Simulation summary

MgInAlSe4 (I-4), T/K = 600
functional: r2SCAN+rVV10
frequency below which heat is carried (50%): 33 cm-1
frequency below which heat is carried (90%): 66 cm-1